At the DFT-PBEsol level, an AgAl₃(010) slab (R3̄m, #166) (7.2 Å film) shows a γ_surf of 1.05 J m⁻².
At the rev-vdW-DF2 level, a neutral vacancy on the S sublattice (site 1 of 3) in Ga₄SeS₃ (P3m1, #156) (under -0.8% of biaxial strain in the (0001) plane, 32-atom cell, from the pure elements) shows a formation energy E_f of 3.04 eV.
According to PET-OMat-S+D3(BJ) (machine-learned potential), HfZr2S4Se2 (Cm) has a G_H of 26.41 GPa, an isotropic Young's modulus in the Voigt–Reuss–Hill (VRH) scheme of 64.12 GPa, a highest zone-center phonon frequency of the computed cell of 323.4 1/cm and an enthalpy of mixing ΔH_mix from the C2/m end members Hf₃S₄Se₂ and Zr₃S₄Se₂ of -0.779 meV/atom.
At the DFT (r2SCAN) level, HfZrMo4 (F-43m) shows a mean density of states in a window of roughly ±0.4 eV centred on E_F of 0.548 states/eV per atom.
At the MACE-MPA-0 (machine-learned potential) level, a neutral vacancy on the La sublattice in LaFeSi (P4/nmm, #129) (24-atom cell, from the pure elements) shows a formation energy E_f of 2.66 eV.
At the mBJ level, Zn6WTeN8 (Pm) shows a computed electronic band gap of 2.32 eV.
According to DFT-PBEsol, a neutral vacancy on the Se sublattice (site 2 of 3) in Pd₂TeSe₃ (P2₁, #4) (24-atom cell, from the pure elements) (remark: doubtful: it includes the strain energy of another functional's geometry) has a formation energy E_f of 1.81 eV.
According to MACE-MPA-0 (machine-learned potential), SnSiO4 (C2221) has a bulk elastic modulus of 19 GPa.